Simulation summary

DFT (PBEsol) gives Au$_{3}$PdCu$_{4}$Sn$_{4}$ [Amm2] (-2.25% uniaxial deformation along [100]) a lattice parameter a of 5.553 Å, a lattice parameter b of 5.683 Å, a c-axis lattice parameter of 13.07 Å, a ρ$_{calc}$ of 11.49 g cm⁻³, a mean nearest-neighbour distance of 2.656 Å and a shortest Sn–neighbor distance in the first coordination shell of 2.668 Å.

r2SCAN+D3(BJ) gives ordered Sn$_{0.5}$Ge$_{0.5}$S$_{0.5}$Se$_{1.5}$ [P3m1] (+2% uniaxial deformation along [1$\bar{1}$00]) a lattice parameter a of 3.720 Å, a c-axis lattice parameter of 12.15 Å, a ρ$_{calc}$ of 5.316 g cm⁻³, a mean nearest-neighbour distance of 2.589 Å, a shortest Sn–neighbor distance in the first coordination shell of 2.575 Å and a maximum first-shell Sn–neighbour separation r$_{max}$ of 2.688 Å.

DFT (PBE) gives GaB$_{3}$P$_{4}$ [P$\bar{4}$3m] a lattice parameter a of 4.798 Å, a ρ$_{calc}$ of 3.399 g cm⁻³ and a mean nearest-neighbour distance of 2.057 Å.

r2SCAN meta-GGA predicts that Ta$_{3}$VN$_{4}$O$_{4}$ [Cm] (-1.5% uniaxial deformation along [010]) has a lattice parameter a of 12.92 Å, a lattice parameter b of 3.798 Å, a c-axis lattice parameter of 6.615 Å, a ρ$_{calc}$ of 7.649 g cm⁻³, a mean nearest-neighbour distance of 1.887 Å and a shortest Ta–neighbor distance in the first coordination shell of 1.870 Å.